Simulation summary

formula & symmetry & system & method & remark & net magnetic moment μ [μB/atom] \\
\hline
SrFe$_2$O$_6$ & P$\bar{3}$1m, no. 162 & - & DFT-PBEsol & not the ground state & 0.67 \\
VPt & Pm$\bar{3}$m, no. 221 & same cell size and shape as VRu & LDA+SOC & - & 0.19 \\
MnFeAgAl3 & I4/mmm & - & DFT-PBEsol & - & 0.38 \\
BaMn$_2$Bi$_2$ & I4/mmm, no. 139 & at a pressure of 1 GPa & DFT-PBEsol & - & 0.00 \\
HfMnPtRh & F$\bar{4}$3m, no. 216 & - & DFT-r2SCAN & - & 1.26 \\
K$_2$VMnF$_6$ & Fm$\bar{3}$m, no. 225 & - & LAK & - & 0.20 \\
Co$_2$Si & Fm$\bar{3}$m, no. 225 & same cell size and shape as Ir$_2$Si & TM & - & 0.43 \\
MnCuAl$_2$ & P4/mmm, no. 123 & - & DFT-r2SCAN & - & 0.70 \\
CoCu$_5$ & Cmmm, no. 65 & same cell size and shape as PdCu$_5$ & DFT-r2SCAN & - & 0.30 \\
CoNiCu$_2$ & I$\bar{4}$m2, no. 119 & - & MS-B86bl & - & 0.61 \\
Co2LiSn & Fm-3m & on the lattice of Co2FeSn & DFT-PBEsol & - & 0.00 \\
PbSc$_2$RuO$_6$ & R3, no. 146 & +2% biaxial strain parallel to (0001), zero out-of-plane strain & DFT-r2SCAN & - & 0.20 \\